Calculated properties

## CsRbSiTe2S [C2/m, No. 12]
r2SCAN+rVV10 results
nearest-neighbour Si–S distance: 2.20 Å
nearest-neighbour Si–Te distance: 2.46 Å
nearest-neighbour Rb–Te distance: 3.66 Å
nearest-neighbour Cs–S distance: 3.69 Å

## NbRhPdPt [I-4m2, No. 119]
r2SCAN results
DOS at the Fermi level: 0.67 per eV per atom